r2SCAN with HSE06 band edges predicts that the lithium interstitial in cubic dimagnesium stannide has an E(+/0) - E$_{VBM}$ of 0.19 eV and an E$_{CBM}$ - E(+/0) of 0.01 eV.

r2SCAN meta-GGA gives a (11-26) slab of dimanganese trisulfide (Mn$_{2}$S$_{3}$) (R-3) (3 S termination above 4 Mn) an average surface stress (f$_{xx}$ + f$_{yy}$)/2 (positive in tension) of 1.4 N/m.

r2SCAN+rVV10 predicts that a neutral missing cadmium atom in ordered CdTe$_{0.5}$Se$_{0.5}$ (P-4m2) (in the cadmium-rich limit) has a total magnetic moment change ΔM of 0.0 Bohr magnetons.

HSE06 hybrid DFT predicts that the hydrogen interstitial paired with a substitutional nitrogen impurity at the tellurium site in zinc-blende ZnTe (remark: the host may rearrange around N_Te–H_i(-2); shallow levels aren't counted) has a minimum stable charge of -2 e.

r2SCAN+rVV10 with HSE06 band edges predicts that a substitutional bromine impurity at the tellurium site in monoclinic gallium monotelluride (C2/m) (Wyckoff 4i, at 0.04 0 0.33 in direct coordinates) has an E(+/-) - E$_{VBM}$ of 1.04 eV and an E$_{CBM}$ - E(+/-) of 0.64 eV.

r2SCAN+rVV10 gives the (0001) surface of Zr2PS2 (R-3m) (ending in S over Zr) a shift of the outer S atoms toward the vacuum, relative to the slab midplane of 0.00 Å.

r2SCAN with HSE06 band edges predicts that a substitutional tin impurity at the indium site in ordered In$_{0.125}$Ga$_{0.875}$As (F-43m) (remark: further charges may be stable) has an E$_{CBM}$ - E(+/0) of 0.00 eV.

r2SCAN+rVV10 with HSE06 band edges predicts that Se on Sn's site in SnSiSe3 (P21/c) (remark: further charges may be stable) has a zero-phonon energy for electron capture at a centre of charge +2 of 1.97 eV, an E$_{rel}$ (e⁻ capture at q = +2) of 0.37 eV, an average vibrational quantum for electron capture by a centre of charge +2 of 22 meV, a classical nonradiative multiphonon (NMP) barrier for electron capture in charge state +2 of 1.75 eV, a peak photon energy emitted if electron capture by the +2 charge state is radiative of 1.60 eV and a spectral width of the emission at room temperature (e⁻ capture, initial q = +2) of 0.33 eV.

r2SCAN with HSE06 band edges predicts that a substitutional gallium impurity at the silicon site in triboron silicide (SiB$_{3}$) (Imma) (site multiplicity 8, Wyckoff letter h, frac. coords 0 0.15 0.0) (remark: further charges may be stable) has an E(0/-) - E$_{VBM}$ of 1.09 eV and an E$_{CBM}$ - E(0/-) of 1.09 eV.

r2SCAN+rVV10 predicts that NaTcCl$_{5}$ (C2/c) has a distance to the convex hull of 48 meV/atom, an atomisation energy per atom of 3.39 eV atom⁻¹ and a mass per unit volume of 2.96 g cm⁻³.

r2SCAN meta-GGA gives a neutral missing sulfur atom in Na$_{2}$PdS$_{2}$ (Cmc2$_{1}$) (4a site (0, 0.22, 0.49), S-rich conditions) a defect formation enthalpy ΔH$_{f}$ of 2.54 eV.

r2SCAN with HSE06 band edges predicts that Ti on Ta's site in Sr2NdTaO6 (P21/c) (in the growth that favours it most) (remark: further charges may be stable) has a defect formation energy at mid-gap of 0.52 eV.

DD-RSH-CAM predicts that a substitutional gadolinium impurity at the zinc site in K$_{3}$Zn$_{2}$F$_{7}$ (I4/mmm) (remark: further charges may be stable; 4f levels left out) has an E(+/0) - E$_{VBM}$ of 9.58 eV and an E$_{CBM}$ - E(+/0) of 1.67 eV.

r2SCAN+rVV10 with HSE06 band edges predicts that Cl vacancy in Cs2NaErCl6 (Fm-3m) (remark: 4f levels left out) has an E(+/0) - E$_{VBM}$ of 4.92 eV, an E$_{CBM}$ - E(+/0) of 1.79 eV, an E(0/-) - E$_{VBM}$ of 6.02 eV and an E$_{CBM}$ - E(0/-) of 0.69 eV.

r2SCAN with HSE06 band edges gives S vacancy in CdZn4Se4S (Imm2) (in the growth that favours it most) (remark: further charges may be stable) a defect formation energy at mid-gap of 1.17 eV.

r2SCAN meta-GGA gives a (110) slab of Ni$_{5}$Pt$_{3}$ (Cmmm) (a half layer of Ni termination above NiPt) an electron work function of 4.61 eV.